Calculated properties

formula	symmetry	system	theory	remark	result
amorphous SiO2 with a methylated surface, used as a model of SiOCH, having 2.8 Si-CH3 and 1.4 OH per square nanometer	-	full inhibitor layer of (dimethylamino)dimethyl(octyl)silane (bound by SiMe2(nOct)(NMe2) + H* → SiC10H23* + C2H7N), 1.45 nm² cell, 0.7 molecules per nm²	r2SCAN+rVV10	one more molecule would fit; one patch of a glass that a learned potential made; the slab may have a lower form	vdW surface coverage fraction 0.48; largest opening diameter 5.4 Å; mean height of the topmost atoms of the molecules above the surface 3.3 Å
bare Mo(110) slab	-	surface Mo atom (bonded to 10 Mo, and to 2 C and Ru of the adsorbate; 0.1 Å above the adsorbate-free surface's top heavy atom; one of 2 alike) beside intact adsorbed (2,4-dimethylpentadienyl)(ethylcyclopentadienyl)ruthenium, coverage 0.89 per nm²	RPBE ΔSCF on r2SCAN+rVV10 geometries	its lab check passed, but had no case like this; partly dissociated, with a bond stretched by over 18%	Mo 3d5/2 binding energy (referenced to the Fermi level, calibrated to one measured line) 227.89 eV; Mo 3d5/2 binding energy shift relative to the substrate peak -0.01 eV
reaction Si2H6* + Cl* → SiH3SiH2* + HCl* on Mo/Si-terminated tetragonal MoSi2(110)	-	-	rev-vdW-DF2	not checked against measurements; an adsorbate has partly split	reaction energy with each species adsorbed separately 0.87 eV
beta-N4Si3	P63/m	C(N)–V(N) pair, charge +2, C1 but nearly Cs symmetry, local vibrational mode: the only one, mainly a stretch of Si-C	HSE06 at r2SCAN's lattice	the structure may be metastable in r2SCAN	vibrational frequency in the harmonic approximation 1217 cm⁻¹